Computed values

## Si(111):F (1 F on each outermost Si), recoil ejection of F from the surface, 6.78 eV primary knock-on atom F in the topmost position, 1 F–Si bond to the slab, directed along the normal toward vacuum, 1.15 nm² cell, 0 K, one simulation
r2SCAN molecular dynamics results
atomic-sphere-projected spin magnetic moment of the fluorine at 6.83 fs into the trajectory: 0.00 Bohr magnetons
atomic-sphere-projected spin magnetic moment of the fluorine at 15.27 fs into the trajectory: 0.00 Bohr magnetons
atomic-sphere-projected spin magnetic moment of the fluorine at 24.36 fs into the trajectory: 0.37 Bohr magnetons
atomic-sphere-projected spin magnetic moment of the fluorine at 38.66 fs into the trajectory: 0.55 Bohr magnetons
atomic-sphere-projected spin magnetic moment of the fluorine at 57.01 fs into the trajectory: 0.59 Bohr magnetons